At the PBEsol on r2SCAN geometries level, interstitial Cd in a-SiCN:H with 39 at.% H (charge +1, Fermi level at mid-gap, mean over cells' lowest sites) (remark: not checked against measurements; the glass is a bond-switching model; the glass settled further in some cells) shows a formation energy in the Cd-rich limit (bulk Cd reference) of 2.30 eV and a solution energy (atomic Cd reference) of 1.11 eV.
At the DD-PBE0 on r2SCAN geometries level, an Al atom inserted into amorphous Na2Si2O5 (charge +3, Fermi level at mid-gap, mean over cells' lowest sites) (remark: not checked against measurements; a learned potential made the glass) shows a solution energy (atomic Al reference) of -9.02 eV.
According to RPBE on rescaled r2SCAN geometries, interstitial Cl in Al3Sc [Pm-3m] (most stable site, Cl taken from HCl with release of H2) (remark: not checked against measurements) has a solution energy without ZPE correction of 4.31 eV and an energy of dissolution (r2SCAN ZPVE included) of 4.30 eV.
According to r2SCAN+rVV10 on r2SCAN geometries, an Ru atom inserted into amorphous Y2Si2O7 (charge +1, Fermi level at mid-gap, mean over cells' lowest sites) (remark: not checked against measurements; a learned potential made the glass) has a formation energy in the Ru-rich limit (bulk Ru reference) of 3.21 eV and a solution energy (atomic Ru reference) of -3.46 eV.
According to PBEsol on r2SCAN geometries, interstitial Mg in a-SiCN:H with 39 at.% H (charge +2, Fermi level at mid-gap, mean over cells' lowest sites) (remark: not checked against measurements; the glass is a bond-switching model; the glass settled further in some cells) has a formation energy in the Mg-rich limit (bulk Mg reference) of 1.35 eV and a solution energy (atomic Mg reference) of -0.36 eV.
At the optB86b-vdW on r2SCAN geometries level, Ag(i) in Ta2C [P-3m1] (remark: not checked against measurements; a lower, disordered structure isn't counted) shows an Ag defect formation energy (reference: elemental bulk Ag) of 8.06 eV.
At the r2SCAN on r2SCAN+rVV10 geometries level, one H2 molecule in Si40O40N18C10H14 model of amorphous SiOCN with 11 at.% hydrogen (at one cell's lowest site, centred 2.33 Å from the nearest atom of the undisturbed glass, closest contact H to H 2.34 Å) (remark: not checked against measurements; the glass is a bond-switching model) shows an insertion energy (from the gas phase, negative when bound) of -0.05 eV.
At the r2SCAN+rVV10 level, one CO2 molecule in amorphous silicon nitride with 20 at.% incorporated H (SiN:H, simulated as Si44N62H26) (at one cell's lowest site, centred 1.85 Å from the nearest atom of the undisturbed glass, closest contact O to H 2.11 Å) (remark: not checked against measurements; the glass is a bond-switching model; for the intact gas, which may also react with the glass) shows an insertion energy (from the gas phase, negative when bound) of 0.30 eV and a ZPE correction to E_sol of 0.04 eV.